1. rhombohedral Li2NaP (space group R3m): MACE-MPA-0 (machine-learned potential) Hill-averaged shear modulus GH 19.80 GPa, modulus of elasticity (Hill average) 49.11 GPa, elastic constant C11 89.94 GPa, elastic constant C12 24.10 GPa, elastic constant C13 7.55 GPa, elastic constant C33 45.96 GPa
2. Ti3Fe2Zn (space group P4/mmm), at 5 GPa: SevenNet-l3i5 (machine-learned potential) lowest optical-branch frequency at the BZ center (negative for an imaginary mode) 100.3 cm^-1